{"compound": "Ge3 N8 Si2 Sn1", "space_group": "Pm", "system": "(001) biaxial strain, ε = -1.6%", "method": "DFT (PBEsol)", "mean in-plane stress, positive in tension [GPa]": -4.865}
{"compound": "ordered Si0.5Ge0.5", "space_group": "Pmm2", "system": "(001) biaxial strain, ε = +3%", "method": "DFT-LDA", "mean in-plane stress, positive in tension [GPa]": 4.104}
{"compound": "ordered Ge0.5Si2.5N4", "space_group": "Pm", "system": "-4.5% biaxial strain in (001), no Poisson relaxation", "method": "DFT (PBE)", "mean in-plane stress, positive in tension [GPa]": -27.86}
{"compound": "Mg1 O3 Zn2", "space_group": "Cm", "system": "(001) biaxial strain, ε = -1.6%", "method": "DFT-LDA", "mean in-plane stress, positive in tension [GPa]": -3.660}